DFT results

scalar-relativistic r2SCAN run on ruthenium–lanthanum neutral-atom pair in isolation, lowest-energy state found, separate α and β spatial orbitals (remark: spin-contaminated, so the true ground state's may differ) finished: Nα − Nβ at R = 0.7 Å = 1
HSE06-D3(BJ)//r2SCAN+rVV10 run on amorphous SiO2 with 4.1 OH per nm², reaction O-H* + Ru(tmm)(CO)3 → O-Ru(CO)3(tmm·H)* (Ru(tmm)(CO)3 = tricarbonyl(trimethylenemethane)ruthenium) at a full inhibitor layer of CF3COOH (bound by CF3COOH + OH* → C2O2F3* + H2O; 3.4 per nm²), 1.45 nm² cell (remark: not checked against measurements; one patch of a glass that a learned potential made; the slab has a lower form) finished: reaction energy before product desorption, relative to the separated reactants = 1.25 eV
ωB97M-V//ωB97X-D3(BJ) run on gas-phase ion-pair dissociation e⁻ + AsOI2 → AsI2⁺ + O⁻ + e⁻ (remark: not checked against measurements) finished: thermodynamic threshold energy at 0 K = 10.01 eV
PBE0-D3(BJ) run on gas-phase reaction Zr(OMe)4(py) → Zr(OMe)4 + pyridine, py: pyridine (remark: not checked against measurements) finished: bond dissociation energy at 298 K (as an enthalpy) = 57.5 kJ mol⁻¹, entropy of reaction, ΔS_rxn (T = 298 K, P = 1 bar) = 162 J/(mol K)
rev-vdW-DF2 on r2SCAN+rVV10 geometries run on Si36O75H6 model of amorphous SiO2 with a 1:6 OH-to-Si ratio, reaction Si-OH + HCl → Si-Cl + H2O of one molecule with one Si-OH bond, minimum from a search over such bonds (remark: the same calculation in r2SCAN+rVV10 missed its lab check on reaction energies; the glass is a bond-switching model) finished: E_products − E_reactants (free molecule and empty glass as reactants, byproduct removed to the gas phase) = 0.11 eV
r2SCAN run on amorphous In-Ga-Zn oxide (In:Ga:Zn = 2:1:3), Ga atom (bonded to 4 O; 3.43 Å from the defect) at an O vacancy (charge +2; the missing O was bonded to 2 In, 1 Ga and 1 Zn; nearest metals In at 2.2 Å, Ga at 2.3 Å, In at 2.3 Å, Zn at 2.9 Å and Zn at 3.4 Å) (remark: such values missed their lab check; a learned potential made the glass; includes a lasting rearrangement of the glass; the sign means little, as η is near 1) finished: C_Q(⁷¹Ga) = -17.5 MHz, ηQ = 0.91
transition-state theory on rev-vdW-DF2//r2SCAN+rVV10 run on clean (100)-oriented TiN surface, reaction Ru(PhEt)(Et-chd) → Ru(PhEt)* + Et-chd* (Ru(PhEt)(Et-chd) = (1-ethyl-1,4-cyclohexadiene)(ethylbenzene)ruthenium) at a full inhibitor layer of 3-hexyne (bound by hexyne → C6H9* + ½ H2; 2.8 per nm²), 1.78 nm² surface unit cell, gas-phase pressure of 10 Pa (remark: not checked against measurements; from a constrained structure, not a true saddle; the final products' energy is unknown; with estimated vibrations) finished: log10(net TOF / s⁻¹) at 150 °C, without competing reactions = -43.5, log10(net TOF / s⁻¹) at 250 °C, without competing reactions = -35.5, log10(net TOF / s⁻¹) at 350 °C, without competing reactions = -30.0
scalar-relativistic Hartree-Fock run on an isolated pair of neutral F and Cl atoms, lowest electronic state found, relative to the separate atoms (remark: not checked against measurements) finished: interaction energy ΔE_int at 0.8 Å = 75.04 eV, interaction energy ΔE_int at 0.9 Å = 41.27 eV, interaction energy ΔE_int at 1 Å = 22.32 eV, interaction energy ΔE_int at 1.1 Å = 11.59 eV, interaction energy ΔE_int at 1.2 Å = 5.530 eV, interaction energy ΔE_int at 1.3 Å = 2.198 eV
transition-state theory with Eckart tunneling on ωB97M-V//ωB97X-D3(BJ) run on gas-phase oxidative addition Ru(C2H5)Cp(CO) + HCl → RuH(C2H5)CpCl(CO) (remark: this method missed its lab check on rates; may be far slower at low pressure) finished: common logarithm of the limiting high-pressure reaction probability per collision at 100 °C = -7.3, common logarithm of the limiting high-pressure reaction probability per collision at 200 °C = -6.4, common logarithm of the limiting high-pressure reaction probability per collision at 300 °C = -5.8, common logarithm of the limiting high-pressure reaction probability per collision at 400 °C = -5.4
r2SCAN on r2SCAN+rVV10 geometries run on θ-TaN(0001), with a full layer of NH in the places of the next N, Cl atom (in Cl3Hf; bonded to Hf; accepting an H bond from N; one of 3 alike) of the adsorbed product of the step N-H* + HfCl4 → N-HfCl3* + HCl, coverage 1.12 per nm² (remark: an idealized termination; the product may have lower forms) finished: Cl Bader charge (ground state) = -0.66 e, final-state Bader charge of Cl, including the core-hole charge = 0.03 e, increase in the adsorbate's Bader electron population with the core hole (an overestimate of the charge transfer) = 0.45, range (max − min) of Cl 2p3/2 shifts over like atoms in the initial-state approximation = 0.36 eV
RPBE//r2SCAN+rVV10 run on reorganized amorphous HfO2 surface with F after removal of 0.8 O/nm² and addition of 2 F in place of each, reaction O(surface) + 2 HF(g) → 2 F(surface) + H2O(g), 1.20 nm² surface cell (remark: not checked against measurements; one patch of a glass that a learned potential made) finished: mean reaction energy between zero coverage and this coverage = -0.67 eV
optB88-vdW on rev-vdW-DF2 geometries run on clean monoclinic ZrO2(-111), ordered monolayer of the carboxylic acid C13H26O2 (R-COOH → RCOO* + H*, R = dodecyl, H* on a surface anion), Γ = 4.51 molecules nm⁻², 2/cell (remark: this kind of calculation missed its lab check; such changes were mostly too negative) finished: work function change upon coating (vacuum level shift, no band bending) = -1.29 eV